Calculated properties

Q: What does r²SCAN give for Ge on Si's site with added H near the interface of nitrided SiO2 on the polar faces of 4H-SiC (3.2 Å deep on the 4H-SiC side of interface 1, nitrided SiO2/Si-face 4H-SiC(0001)) (remark: one site in one model; shallow levels aren't counted)?
A: The stable charge with the Fermi level at the VBM of 4H-SiC is 1 e and the stable charge with the Fermi level at the CBM of 4H-SiC is -1 e.